First-principles data

Formula  Symmetry  Method  Remark  Formation energy [eV per atom]
In4PAsSb2  P3m1  PBE  -  -0.14
C2 Ge2 Pb1 Si3  P3m1, No. 156  r2SCAN+rVV10  doubtful: it includes the strain energy of another functional's geometry  0.22